DFT results

According to r2SCAN+rVV10, C20H22N4O6 (space group P-1) has a me* at 21° from [1−10] of 3.5 m0 and a me* at 13° from [110] of 20 m0.